Calculated properties

monoclinic Cu1 V5 (No. 10) | r2SCAN | θD from elastic constants: 403.8 K